Relaxed structures from a DFT study of an O vacancy holding one H in amorphous In-Ti oxide (In:Ti = 5:1)

They can include metastable forms and reference structures, such as a clean host or a free molecule. Learned potentials proposed many of the starting structures, and made any amorphous part.

A periodic cell (HIn50O94Ti10, charge +1), relaxed in r2SCAN:
155
Lattice="12.7301 0 0 0 12.7301 0 0 0 12.7301" pbc="T T T"
O 0.826 9.04 0.021
In 0.921 2.515 0.256
O 4.324 3.643 0.27
In 2.787 8.628 0.453
Ti 7.314 12.258 0.501
O 4.937 9.057 0.557
O 12.409 6.131 0.734
O 8.702 11.019 0.667
O 5.637 11.632 0.767
O 10.272 3.985 1.032
In 6.667 7.971 1.004
O 0.199 0.779 1.088
O 8.351 6.517 1.107
In 12.092 8.101 1.106
O 2.81 6.54 1.335
In 4.681 5.456 1.369
In 3.815 1.95 1.492
O 5.865 1.679 1.605
O 10.452 0.363 1.737
In 8.422 4.482 1.769
O 0.897 3.8 1.872
In 10.456 10.87 1.881
In 4.078 10.975 2.022
O 6.372 4.447 2.129
O 3.216 0.099 2.21
In 11.773 4.737 2.151
O 10.739 8.878 2.422
O 7.814 9.023 2.367
O 2.658 9.551 2.362
O 7.681 12.631 2.409
O 8.578 2.487 2.713
O 5.721 7.072 2.707
Ti 12.258 0.383 2.83
In 9.091 7.514 2.942
O 12.44 11.331 2.916
O 0.671 7.898 3.125
Ti 9.231 0.856 3.222
O 10.774 6.215 3.233
O 2.971 2.64 3.391
In 7.398 10.756 3.445
In 2.485 6.648 3.471
O 5.342 10.43 3.543
In 6.655 2.021 3.575
O 4.162 5.231 3.564
O 8.265 5.537 3.765
In 1.153 9.931 3.754
O 9.463 11.211 3.809
O 0.75 1.203 3.897
Ti 6.323 5.502 3.895
In 0.972 3.344 3.99
O 11.499 3.632 4.005
In 2.816 0.605 4.16
O 10.886 0.866 4.158
In 5.317 8.482 4.363
In 11.912 7.479 4.517
O 1.225 5.377 4.552
O 5.02 1.364 4.731
O 6.26 3.83 4.741
O 8.214 1.048 4.838
O 3.275 8.081 4.793
In 4.201 3.528 4.855
In 9.977 4.966 4.943
O 2.232 11.39 4.856
O 9.71 7.971 5.054
O 7.208 9.379 5.081
O 6.067 6.666 5.302
O 12.34 9.477 5.279
In 10.264 10.034 5.336
In 11.275 2.162 5.779
O 11.458 6.109 6.008
O 2.988 0.855 6.246
O 0.42 3.063 6.198
O 6.588 11.8 6.297
O 9.966 3.606 6.497
O 3.021 3.776 6.487
In 8.469 0.131 6.648
In 5.019 0.367 6.639
In 0.597 5.284 6.575
Ti 6.841 9.952 6.75
Ti 2.19 11.627 6.728
O 8.988 10.848 6.805
O 8.394 5.832 6.861
In 3.12 8.03 6.864
O 5.131 9.174 6.884
Ti 9.468 7.517 7.02
O 1.855 9.905 7.208
O 10.444 0.897 7.253
O 1.105 7.295 7.269
O 10.647 8.942 7.299
O 4.159 6.207 7.362
In 6.357 6.267 7.358
O 0.871 12.666 7.378
In 1.89 2.136 7.499
O 7.827 8.329 7.509
In 12.679 9.177 7.652
O 3.805 11.665 7.696
O 5.635 4.195 7.893
Ti 3.631 4.597 8.123
O 6.011 1.133 8.34
In 9.46 4.656 8.271
O 10.354 6.558 8.386
O 1.527 4.875 8.452
O 6.646 10.466 8.753
In 9.759 10.723 8.783
O 8.462 12.713 8.811
O 3.479 2.754 8.895
Ti 6.262 2.855 8.932
In 4.43 10.071 8.865
O 8.092 3.078 8.959
O 3.292 8.233 8.992
O 11.831 10.822 8.951
In 9.749 1.648 9.112
In 12.584 0.045 9.189
O 0.664 1.997 9.182
O 6.505 6.683 9.509
In 1.531 6.965 9.462
O 10.716 3.524 9.586
O 0.017 8.454 9.693
In 7.284 8.643 9.715
O 9.372 8.885 9.796
O 3.767 5.17 9.943
In 6.696 12.366 9.9
In 0.143 3.818 9.971
In 10.955 7.242 10.282
O 10.891 0.49 10.376
O 4.599 11.744 10.482
O 12.702 5.854 10.582
In 4.588 6.986 10.558
O 5.232 9.042 10.606
H 9.42 11.244 10.599
O 5.664 2.853 10.661
O 9.544 5.727 10.828
O 0.924 11.86 10.786
In 3.573 3.274 10.966
In 12.561 10.031 11.188
O 2.602 7.222 11.43
In 2.775 12.351 11.447
O 6.959 11.005 11.528
O 1.647 3.942 11.602
In 10.17 3.947 11.719
In 7.723 6.101 11.721
O 7.704 8.282 11.834
In 9.278 9.785 11.807
O 7.359 0.84 11.926
O 11.862 2.618 11.886
O 10.97 8.5 11.992
Ti 5.222 10.402 11.962
O 2.813 1.531 12.253
O 8.003 4 12.304
In 11.339 0.46 12.402
O 5.674 6.355 12.377
In 1.408 5.835 12.46
O 3.336 10.716 12.529
In 6.444 2.7 12.607
O 11.296 11.099 12.576

A periodic cell (HIn50O94Ti10, charge +1), relaxed in HSE06:
155
Lattice="12.7301 0 0 0 12.7301 0 0 0 12.7301" pbc="T T T"
O 0.849 9.063 0.018
In 0.885 2.508 0.239
O 4.321 3.658 0.296
In 2.808 8.662 0.461
Ti 7.378 12.246 0.487
O 4.956 9.129 0.553
O 8.71 10.952 0.628
O 12.484 6.15 0.741
O 5.627 11.709 0.722
O 10.267 4.033 1.025
In 6.66 8.027 1.025
O 0.128 0.793 1.065
O 8.355 6.554 1.137
In 12.115 8.106 1.07
O 2.841 6.563 1.33
In 4.705 5.483 1.357
In 3.788 1.975 1.532
O 10.421 0.335 1.732
O 5.812 1.784 1.721
In 8.44 4.509 1.794
O 0.883 3.775 1.857
In 10.438 10.853 1.87
In 4.122 11.012 2.018
O 6.402 4.521 2.123
In 11.79 4.755 2.115
O 3.232 0.114 2.25
O 2.662 9.62 2.339
O 10.758 8.867 2.372
O 7.828 9.018 2.398
O 7.696 12.591 2.405
O 8.564 2.487 2.729
O 5.724 7.098 2.714
Ti 12.222 0.384 2.81
In 9.114 7.524 2.946
O 12.422 11.346 2.894
O 0.709 7.903 3.147
Ti 9.2 0.864 3.192
O 10.809 6.238 3.212
O 2.949 2.639 3.429
O 4.19 5.229 3.548
In 2.51 6.641 3.465
O 5.365 10.419 3.53
In 7.415 10.749 3.456
In 6.647 2.032 3.641
In 1.142 9.952 3.718
O 8.287 5.547 3.773
O 9.483 11.16 3.807
O 0.721 1.196 3.855
Ti 6.323 5.514 3.885
In 0.955 3.333 3.969
O 11.513 3.652 3.966
O 10.859 0.903 4.124
In 2.767 0.604 4.176
In 5.328 8.48 4.365
In 11.941 7.485 4.518
O 1.319 5.33 4.559
O 6.239 3.854 4.734
O 8.192 1.003 4.817
O 5.008 1.391 4.779
O 3.308 8.05 4.79
In 4.18 3.551 4.864
In 10.037 4.99 4.891
O 2.184 11.387 4.865
O 9.724 7.938 5.078
O 7.206 9.383 5.087
O 6.068 6.649 5.302
O 12.333 9.472 5.253
In 10.273 10.006 5.338
In 11.255 2.184 5.757
O 11.537 6.073 5.961
O 0.416 3.044 6.176
O 2.961 0.814 6.254
O 9.943 3.642 6.432
O 6.593 11.786 6.355
O 3.055 3.708 6.536
In 8.49 0.118 6.631
In 5.003 0.347 6.614
In 0.65 5.264 6.557
Ti 6.82 9.926 6.744
Ti 2.187 11.597 6.731
In 3.125 7.981 6.849
O 9.04 10.864 6.796
O 8.334 5.868 6.937
O 5.138 9.132 6.868
Ti 9.431 7.519 7.035
O 10.41 0.954 7.235
O 1.858 9.879 7.206
O 1.119 7.278 7.266
O 10.665 8.921 7.307
O 4.116 6.139 7.354
In 6.286 6.198 7.359
O 0.899 12.624 7.431
In 1.872 2.108 7.5
O 7.879 8.401 7.504
O 3.821 11.607 7.647
In 12.692 9.153 7.65
O 5.614 4.155 7.989
Ti 3.59 4.557 8.184
In 9.444 4.628 8.222
O 5.936 1.136 8.334
O 1.548 4.875 8.447
O 10.341 6.527 8.363
O 6.604 10.395 8.728
In 9.791 10.628 8.744
O 8.418 0.006 8.781
In 4.385 10.021 8.856
O 3.414 2.749 8.961
Ti 6.256 2.82 8.992
O 8.067 3.055 8.95
O 3.299 8.195 8.975
O 11.843 10.805 8.959
In 9.727 1.63 9.117
O 0.591 2.009 9.135
In 12.578 0.03 9.209
O 6.44 6.739 9.45
In 1.532 6.955 9.454
O 10.661 3.526 9.586
O 0.03 8.439 9.683
In 7.273 8.628 9.728
In 6.604 12.279 9.689
O 9.362 8.828 9.795
In 0.112 3.799 9.992
O 3.795 5.155 9.983
In 10.97 7.212 10.251
O 10.886 0.499 10.377
O 4.535 11.729 10.42
H 9.388 11.2 10.512
O 12.715 5.835 10.555
In 4.592 7 10.566
O 5.219 9.079 10.626
O 5.684 2.717 10.734
O 0.937 11.849 10.773
O 9.557 5.762 10.892
In 3.597 3.267 11.016
In 12.582 10.026 11.176
O 2.608 7.233 11.427
In 2.764 12.374 11.441
O 6.913 11.206 11.46
O 1.646 3.933 11.608
In 10.12 3.942 11.716
In 7.766 6.153 11.807
O 7.699 8.336 11.848
In 9.339 9.767 11.776
O 11.833 2.647 11.868
Ti 5.208 10.485 11.947
O 11.013 8.486 11.952
O 7.686 0.999 12.308
O 2.792 1.53 12.289
O 7.982 4.052 12.329
In 11.268 0.453 12.404
In 1.453 5.831 12.446
O 5.697 6.403 12.382
O 3.35 10.748 12.504
O 11.281 11.091 12.543
In 6.477 2.706 12.707
